At the r2SCAN on r2SCAN+rVV10 geometries level, a surface Mo atom (bonded to 10 Mo, and to 2 C of the adsorbate; level with the adsorbate-free surface's top heavy atom; one of 2 alike) beside intact adsorbed 3-hexyne on pristine molybdenum (110) substrate (coverage 0.89 × 10¹⁴ cm⁻²) shows a ground-state Bader charge of Mo of 0.28 e and a final-state Bader charge of Mo, including the core-hole charge of -0.17 e.